With hybrid DFT (HSE06), we obtain for oxygen interstitial near the heterointerface of an amorphous HfO$_2$ film on amorphous In$_3$GaZn$_2$O$_8$ (4.3 Å into the amorphous In3GaZn2O8 from interface 2, bonded to 1 In + 2 O at charge +2, bonded to 3 In + 1 Zn at charge -2) (remark: one site in one model; includes a wider rearrangement of the stack; not converged with the cell's size; its depth differs with its charge; this method missed its lab check) a Hubbard U of the defect level, U_eff, with q = 0 as the middle charge state of 1.50 eV.
With DFT (r2SCAN), we obtain for hydrogen interstitial near the heterointerface of an amorphous ZrO$_2$ film on amorphous Al$_2$O$_3$ (1.4 Å into the amorphous Al2O3 from interface 2, bonded to 1 O at charge +1, bonded to 1 Zr at charge -1) (remark: one site in one model; includes a wider rearrangement of the stack; the H stays a proton, with its electrons on the stack's own atoms; its depth differs with its charge; the same calculation in HSE06 missed its lab check) a Hubbard U of the defect level, U_eff, with q = 0 as the middle charge state of -1.57 eV.
Calculations on an O vacancy near the interface of amorphous Al$_2$O$_3$ on single-layer MoS$_2$ (2.6 Å into the amorphous Al2O3 from interface 2, at a site bonded to 3 Al) with TASK (remark: one site in one model; a nearby site is lower; a lower state of another sort isn't counted; not converged with the cell's size; a lower structure may be missing; the same calculation in HSE06 missed its lab check) yield a Hubbard U of the defect level, U_eff, with q = +1 as the middle charge state of 0.41 eV.
With hybrid DFT (HSE06), we obtain for zinc on the aluminum site near the interface of a-Al$_2$O$_3$ on a-InGa$_3$Zn$_2$O$_8$ (1.3 Å into the amorphous Al2O3 from interface 2, at a site bonded to 4 O) (remark: one site in one model; involves a charge at which the stack's own anions bond to each other; a charge may be bound only by the small cell; this method missed its lab check) a Hubbard U of the defect level, U_eff, with q = 0 as the middle charge state of 0.12 eV.
Calculations on an interface-adjacent O vacancy for o-HfO$_2$(100) on a-Al$_2$O$_3$ (5.8 Å into the orthorhombic HfO2 from interface 2, at a site bonded to 3 Hf) with DFT (r2SCAN) (remark: one site in one model; the same calculation in HSE06 missed its lab check) yield a Hubbard U of the defect level, U_eff, with q = +1 as the middle charge state of 0.51 eV, a Hubbard U of the defect level, U_eff, with q = 0 as the middle charge state of 1.18 eV and a Hubbard U of the defect level, U_eff, with q = -1 as the middle charge state of -0.02 eV.
With DFT (r2SCAN), we obtain for a near-interface V_Ga at SiO$_2$/GaN(1$\bar{1}$00) (1.5 Å into the GaN from interface 2, at a site bonded to 4 N) (remark: one site in one model; the defect moves or rebonds away from this site; the same calculation in HSE06 missed its lab check) a Hubbard U of the defect level, U_eff, with q = +2 as the middle charge state of -0.12 eV, a Hubbard U of the defect level, U_eff, with q = +1 as the middle charge state of 0.03 eV and a Hubbard U of the defect level, U_eff, with q = 0 as the middle charge state of 0.74 eV.
With HISS, we obtain for interstitial H near the interface of amorphous Y2O3 on amorphous SiO2 (3.8 Å into the amorphous Y2O3 from interface 1, bonded to 1 O at charge +2, bonded to 3 Y at charge -1) (remark: one site in one model; includes a wider rearrangement of the stack; the H stays a proton, with its electrons on the stack's own atoms; not converged with the cell's size; a charge may be bound only by the small cell; its depth differs with its charge; the same calculation in HSE06 missed its lab check) a Hubbard U of the defect level, U_eff, with q = +1 as the middle charge state of 3.65 eV.
Calculations on oxygen interstitial (O_i) in amorphous Ga-Zn oxide with Ga:Zn = 1:2 (at a site where it rests at charge 0 as a peroxide ion, with O bonded to Ga at 1.86 Å, Zn at 2.09 Å, and O bonded to Zn at 1.91 Å, Zn at 2.12 Å) with HISS (remark: a learned potential made the glass; not checked against measurements, and a related check on crystals missed; a single hole may be bound too weakly; one site in one model; includes a lasting rearrangement of the glass; a lower form of another sort isn't counted) yield an effective correlation energy U of -0.69 eV.
Calculations on interstitial H close to the interface of Al$_2$O$_3$ on the In-terminated (001) surface of InAs (0.1 Å into the amorphous Al2O3 from interface 2, the lower cation-terminated (001) face of InAs against Al2O3, bonded to 1 O at charge +1, bonded to 1 O at charge -1) with TASK (remark: one site in one model; includes a wider rearrangement of the stack; the H stays a proton, with its electrons on the stack's own atoms; a charge may be bound only by the small cell; an unsure charge correction; the same calculation in HSE06 missed its lab check) yield a Hubbard U of the defect level, U_eff, with q = 0 as the middle charge state of -0.08 eV.
With hybrid DFT (HSE06), we obtain for carbon substituted for silicon near the interface of SiO$_2$ with the (11$\bar{2}$0) face of 4H-SiC (2.0 Å into the amorphous SiO2 from interface 2, at a site bonded to 1 C + 3 O) (remark: one site in one model; includes a wider rearrangement of the stack; not converged with the cell's size; its depth differs with its charge; this method missed its lab check) a Hubbard U of the defect level, U_eff, with q = 0 as the middle charge state of 2.12 eV and a Hubbard U of the defect level, U_eff, with q = -1 as the middle charge state of -0.12 eV.
Calculations on silicon on the hafnium site near the interface of a-HfO$_2$ on a-SiO$_2$ (0.3 Å into the amorphous HfO2 from interface 2, at a site bonded to 7 O) with hybrid DFT (HSE06) (remark: one site in one model; involves a charge at which the stack's own anions bond to each other; not converged with the cell's size; this method missed its lab check) yield a Hubbard U of the defect level, U_eff, with q = +1 as the middle charge state of -0.98 eV.
Calculations on interstitial O near the interface of Hf0.5Zr0.5O2/SiO2 on Si(001) (0.7 Å into the amorphous SiO2 from interface 2, the first interface of SiO2 with Hf0.5Zr0.5O2, bonded to 1 Hf + 2 Zr at charge 0, bonded to 1 Hf + 2 Si at charge -2) with hybrid DFT (HSE06) (remark: one site in one model; the defect moves or rebonds away from this site; its depth differs with its charge; this method missed its lab check) yield a Hubbard U of the defect level, U_eff, with q = -1 as the middle charge state of -3.05 eV.
Calculations on interstitial H near the interface of amorphous Al2O3 on ZnO(11-20) (0.8 Å into the ZnO from interface 1, bonded to 1 O at charge +1, bonded to 2 Zn at charge -1) with DFT (r2SCAN) (remark: one site in one model; not converged with the cell's size; its depth differs with its charge; the same calculation in HSE06 missed its lab check) yield a Hubbard U of the defect level, U_eff, with q = 0 as the middle charge state of -3.46 eV.
Calculations on hydrogen interstitial near the heterointerface of an amorphous HfO$_2$ film on amorphous In$_2$O$_3$ (0.6 Å into the amorphous In2O3 from interface 1, bonded to 1 O at charge +1, bonded to 2 Hf + 1 In at charge -1) with TASK (remark: one site in one model; its depth differs with its charge; the same calculation in HSE06 missed its lab check) yield a Hubbard U of the defect level, U_eff, with q = 0 as the middle charge state of -4.24 eV.
With DFT (r2SCAN), we obtain for a near-interface V_Ga at HfO$_2$/GaN(0001) (0.9 Å into the GaN from interface 1, the Ga face, (0001), of GaN against HfO2, at a site bonded to 3 N + 1 O) (remark: one site in one model; the defect moves or rebonds away from this site; includes a wider rearrangement of the stack; not converged with the cell's size; the same calculation in HSE06 missed its lab check) a Hubbard U of the defect level, U_eff, with q = +3 as the middle charge state of 1.13 eV, a Hubbard U of the defect level, U_eff, with q = +2 as the middle charge state of 0.01 eV, a Hubbard U of the defect level, U_eff, with q = +1 as the middle charge state of 0.60 eV and a Hubbard U of the defect level, U_eff, with q = 0 as the middle charge state of -1.39 eV.
Calculations on a Ga vacancy near the interface of Al2O3 on In0.5Ga0.5As(110) (1.0 Å into the In0.5Ga0.5As from interface 1, the upper (110) face of In0.5Ga0.5As against Al2O3, at a site bonded to 3 As + 1 O) with TASK (remark: one site in one model; includes a wider rearrangement of the stack; the carrier is trapped on other atoms nearby; not converged with the cell's size; the same calculation in HSE06 missed its lab check) yield a Hubbard U of the defect level, U_eff, with q = -1 as the middle charge state of 1.32 eV and a Hubbard U of the defect level, U_eff, with q = -2 as the middle charge state of -0.42 eV.
Calculations on an extra hydrogen atom in an interstitial position near the boundary between HfO$_2$ (amorphous) and WSe$_2$ (monolayer) (5.6 Å into the amorphous HfO2 from interface 2, bonded to 1 O at charge +1, bonded to 3 Hf at charge -1) with HSE06+D3(BJ) (remark: one site in one model; this method missed its lab check) yield a Hubbard U of the defect level, U_eff, with q = 0 as the middle charge state of -3.74 eV.
Calculations on a vacant Ge site near the interface between a SiO$_2$ layer and the underlying Si$_{0.5}$Ge$_{0.5}$(001) held at the in-plane lattice constant of Si (2.1 Å into the Si0.5Ge0.5 from interface 1, at a site bonded to 2 Ge + 2 Si) with DFT (r2SCAN) (remark: one site in one model; the defect moves or rebonds away from this site; includes a wider rearrangement of the stack; the carrier is trapped on other atoms nearby; its rebonding leaves an atom further out short of a bond; the same calculation in HSE06 missed its lab check) yield a Hubbard U of the defect level, U_eff, with q = 0 as the middle charge state of 0.52 eV and a Hubbard U of the defect level, U_eff, with q = -1 as the middle charge state of 0.28 eV.
Calculations on vacant N site near the boundary between Si$_3$N$_4$ and GaN(1$\bar{1}$00) (1.6 Å into the GaN from interface 2, at a site bonded to 4 Ga) with hybrid DFT (HSE06) (remark: one site in one model; not converged with the cell's size; this method missed its lab check) yield a Hubbard U of the defect level, U_eff, with q = +2 as the middle charge state of -0.15 eV.
Calculations on a Ga vacancy near the interface of SiO2 on the polar faces of Al0.25Ga0.75N (5.8 Å into the Al0.25Ga0.75N from interface 1, the metal face, (0001), of Al0.25Ga0.75N against SiO2, at a site bonded to 4 N) with HISS (remark: one site in one model; the defect moves or rebonds away from this site; not converged with the cell's size; a broken-symmetry spin state; the same calculation in HSE06 missed its lab check) yield a Hubbard U of the defect level, U_eff, with q = +1 as the middle charge state of -0.29 eV.
With DFT (r2SCAN), we obtain for interstitial oxygen in amorphous indium gallium zinc oxide (In:Ga:Zn = 4:1:1) (at a site where it rests at charge 0 as a peroxide ion, with O bonded to Ga at 2.00 Å, In at 2.26 Å, Zn at 2.30 Å, and O bonded to Zn at 1.99 Å, Ga at 2.03 Å, In at 2.28 Å) (remark: a learned potential made the glass; not checked against measurements, and a related check on crystals missed; a single hole may be bound too weakly; one site in one model; includes a lasting rearrangement of the glass) an effective correlation energy U of 0.45 eV.
Calculations on interstitial H close to the interface of HfO$_2$ on the Ga-terminated (001) surface of GaAs (0.1 Å into the amorphous HfO2 from interface 2, the lower cation-terminated (001) face of GaAs against HfO2, bonded to 1 O at charge +1, bonded to 1 Ga + 1 Hf at charge -1) with DFT (r2SCAN) (remark: one site in one model; the H stays a proton, with its electrons on the stack's own atoms; the same calculation in HSE06 missed its lab check) yield a Hubbard U of the defect level, U_eff, with q = 0 as the middle charge state of -0.96 eV.
Calculations on carbon substituted for silicon near the interface of Al$_2$O$_3$ with the (0001) face of 4H-SiC (3.4 Å into the 4H-SiC from interface 1, the Si face, (0001), of 4H-SiC against Al2O3, at a site bonded to 4 C) with hybrid DFT (HSE06) (remark: one site in one model; this method missed its lab check) yield a Hubbard U of the defect level, U_eff, with q = 0 as the middle charge state of 3.96 eV and a Hubbard U of the defect level, U_eff, with q = -1 as the middle charge state of -0.49 eV.
Calculations on an As vacancy near the heterointerface of In$_{0.5}$Ga$_{0.5}$As grown pseudomorphically on InP(001) (6.6 Å into the In0.5Ga0.5As from interface 1, at a site bonded to 2 Ga + 2 In) with hybrid DFT (HSE06) (remark: one site in one model; the defect moves or rebonds away from this site; not converged with the cell's size; this method missed its lab check) yield a Hubbard U of the defect level, U_eff, with q = -2 as the middle charge state of -0.19 eV.
Calculations on oxygen interstitial (O_i) in amorphous In-Ga oxide with In:Ga = 3:1 (at a site where it rests at charge 0 as a peroxide ion, with O bonded to In at 2.11 Å, In at 2.13 Å, and O bonded to In at 2.12 Å, Ga at 2.14 Å) with HSE06 (relaxed in HSE06) (remark: a learned potential made the glass; not checked against measurements, and a related check on crystals missed; one site in one model; includes a lasting rearrangement of the glass) yield an effective correlation energy U of -0.43 eV.
Calculations on interstitial H near the interface of pseudomorphic Al0.25Ga0.75As on GaAs(001) (0.1 Å into the GaAs from interface 1, bonded to 1 As + 1 Ga at charge +1, bonded to 1 Ga at charge -1) with TASK (remark: one site in one model; the same calculation in HSE06 missed its lab check) yield a Hubbard U of the defect level, U_eff, with q = 0 as the middle charge state of -0.84 eV.
With HISS, we obtain for molybdenum on the silicon site near the a-SiO$_2$/1L-MoS$_2$ interface (3.1 Å into the amorphous SiO2 from interface 2, at a site bonded to 4 O) (remark: one site in one model; includes a wider rearrangement of the stack; the defect moves or rebonds away from this site; not converged with the cell's size; the same calculation in HSE06 missed its lab check) a Hubbard U of the defect level, U_eff, with q = 0 as the middle charge state of 3.22 eV.
With hybrid DFT (HSE06), we obtain for interstitial Zn near the interface of amorphous SiO2 on amorphous InGaZnO4 (model 2) (0.7 Å into the amorphous SiO2 from interface 1, bonded to 4 O at charge +2, bonded to 4 O at charge 0) (remark: one site in one model; includes a wider rearrangement of the stack; this method missed its lab check) a Hubbard U of the defect level, U_eff, with q = +1 as the middle charge state of -1.38 eV.
With DFT (r2SCAN), we obtain for an N vacancy near the heterointerface of Al$_{0.5}$Ga$_{0.5}$N grown pseudomorphically on GaN(0001) (6.1 Å into the Al0.5Ga0.5N from interface 1, the Ga face, (0001), of GaN against Al0.5Ga0.5N, at a site bonded to 2 Al + 2 Ga) (remark: one site in one model; the same calculation in HSE06 missed its lab check) a Hubbard U of the defect level, U_eff, with q = +2 as the middle charge state of 0.01 eV, a Hubbard U of the defect level, U_eff, with q = +1 as the middle charge state of 2.65 eV and a Hubbard U of the defect level, U_eff, with q = 0 as the middle charge state of 0.39 eV.
With HSE06 (relaxed in HSE06), we obtain for interstitial O in amorphous In-Ga-Zn oxide (In:Ga:Zn = 4:2:3) (at a site where it rests at charge 0 as a peroxide ion, with O bonded to In at 2.14 Å, In at 2.25 Å, In at 2.34 Å, and O bonded to In at 2.15 Å) (remark: a learned potential made the glass; not checked against measurements, and a related check on crystals missed; one site in one model; includes a lasting rearrangement of the glass) an effective correlation energy U of -0.70 eV.
Calculations on Te on Si's site near the interface of pseudomorphic Si0.75Ge0.25 on Si(001) (2.1 Å into the Si0.75Ge0.25 from interface 1, at a site bonded to 4 Si) with hybrid DFT (HSE06) (remark: one site in one model; includes a wider rearrangement of the stack; this method missed its lab check) yield a Hubbard U of the defect level, U_eff, with q = +1 as the middle charge state of 0.23 eV.
With HISS, we obtain for the N dopant at the O site of amorphous Ga-Zn-O with cation ratio Ga:Zn = 5:1 (mean over sites) (remark: a learned potential made the glass; not checked against measurements, and a related check on crystals missed; a single hole may be bound too weakly) an effective correlation energy U of 0.34 eV.